Simulation summary

According to DFT (PBEsol), trigonal BeZn₂Te₃ (space group P3m1, no. 156) has an energy of formation of -0.4 eV/atom.